Simulation summary

[PW91] rock-salt HfN (space group Fm-3m, cubic) (remark: without LO-TO splitting): highest phonon wavenumber at q = 0 (without LO–TO splitting) = 485 cm^-1